Calculated properties

Ag2HgSiTe4 (space group I-42m), (100) surface, 15.7 Å film by DFT (PBEsol) → surface energy 0.4 J/m²
ordered Hf<sub>0.5</sub>Zr<sub>0.5</sub>N(110) (space group P4/mmm), 9.1 Å thin film by DFT (PBEsol) (remark: doubtful: it includes the strain energy of another functional's geometry) → surface energy 1.7 J/m²